DFT results

Formula; Space group; System; Theory; Remark; Result
(011̄)-oriented C₇H₇LaN₂O₈ surface; P1̄; O-terminated, with H (out of HN), CH, O (out of HO), a half layer of C, CO, H (out of HO), N (out of HN), N and C beneath, from the bulk band edges; r2SCAN+rVV10; -; ionisation energy 7.73 eV
LaTa₃O₉; P2₁/m; V_O, site 2e at 0.08 0.25 0.99; r2SCAN with HSE06 band edges; "further charges may be stable; By its imaginary polar vibration the perfect crystal would distort at 0 K, and these numbers are for the undistorted form"; "ε(+2/+1) − Ev 4.64 eV; Ec − ε(+2/+1) 0.01 eV; ε(+1/0) − Ev 4.65 eV; Ec − ε(+1/0) 0.00 eV"
monoclinic zirconium dioxide; -; Ti_Zr–Mg_Zr; PBE0; -; "binding energy of the complex (Mg_Zr⁰ + Ti_Zr⁰ ⇌ (Mg_Zr-Ti_Zr)⁰, energy released on pairing) 0.22 eV; binding energy of the complex (Mg_Zr⁻² + Ti_Zr⁰ ⇌ (Mg_Zr-Ti_Zr)⁻², energy released on pairing) 0.23 eV; binding energy of the complex (Mg_Zr⁻² + Ti_Zr⁻¹ ⇌ (Mg_Zr-Ti_Zr)⁻³, energy released on pairing) -0.32 eV"
(011̄2)-oriented ScInO₃ surface; R3̄; terminated by 2 O, with ScIn beneath, from the bulk band edges; DFT-r2SCAN; -; ionisation energy 6.25 eV
(100)-oriented Zr₆O₁₁ surface; Pmm2; Zr₃O₆-terminated, with Zr₃O₅ beneath, from the bulk band edges; DFT-r2SCAN; -; electron affinity 2.34 eV
orthorhombic Fe₇C₃; Pnma; isolated Bi solute atom; DFT-r2SCAN; "it replaces Fe; with a chemical potential of 0.0 eV for the replaced atom"; E_sol relative to the pure solute element 4.90 eV
o-hafnia; Pca2₁; Mg_Hf; DFT-HSE06; -; "metastable ε(−1/−2) − Ev 1.10 eV; metastable Ec − ε(−1/−2) 4.98 eV"
(100)-oriented orthorhombic scandium tungstate surface; -; O-terminated, with O and WO beneath, from the bulk band edges; DFT-r2SCAN; -; ionisation energy 8.67 eV
L12 Mn3Ir; Pm-3m; dilute Al solute; DFT-r2SCAN; "it replaces Mn; with a chemical potential of -0.23 eV for the replaced atom"; E_sol relative to the pure solute element -0.95 eV
diamond-cubic germanium; Fd3̄m; In_Ge–In_Ge; DFT-HSE06; -; "total magnetic moment in charge state 0 0 μ_B; total magnetic moment in charge state -1 1 μ_B; total magnetic moment in charge state -2 0 μ_B"
Mg₂AsN₃; Cmc2₁; Mo_As, in equilibrium with the phases into which the crystal would decompose; r2SCAN with HSE06 band edges; -; "charge-state +1 formation energy (EF at the VB maximum) -0.98 eV; charge-state 0 formation energy (EF at the VB maximum) 1.38 eV; charge-state -1 formation energy (EF at the VB maximum) 5.28 eV"
pyrite-type SiP2; Pa-3; (111) surface, ending in 3 P over 3 P; DFT-r2SCAN; -; work function φ 5.70 eV